[r²SCAN] AlH6NaRu [F-43m, #216]: density = 3.21 g/cm³, energy above competing phases = 215 meV/atom, cohesive energy = 2.84 eV/atom
[r²SCAN] Ba5P3Zr2 [Imma, #74] (remark: the magnetic order is undecided): net moment = 0.0 μB/atom
[r²SCAN] BaCaGe [Pnma, #62]: calculated band gap = 0.5 eV
[HSE06] AlReO4 [C2/m]: Young's modulus in HSE06 = 353 GPa, shear modulus in HSE06 = 139 GPa, bulk modulus = 260 GPa
[r²SCAN+U+rVV10] HfMg2O6Sn [R3, #146]: volume = 11 Å³/atom
[r²SCAN] MoO5Zn3 [P63/mmc, #194]: largest atomic moment = 0.96 μB, magnetisation = 0.00 T, size of the spin polarisation at Fermi level = 0.00 %, lead of parallel spins over the best other order = -15 meV per magnetic atom
[r²SCAN] Ba4HfIr2O12 [R-3m, #166] (remark: the magnetic order is undecided): net moment = 0.0 μB/atom
[r²SCAN+U] BaMo2O4 [Fd-3m, #227]: shear modulus = 24 GPa, Young's modulus = 67 GPa